formula; system; functional; E_vac − E_F [eV]
SbTaSe4; free-standing 2D crystal; rev-vdW-DF2; 5.6